Simulation summary

tetragonal FeIr4Mg3 (space group #123); r2SCAN+SOC; magnetization M 0.47 Bohr magnetons per atom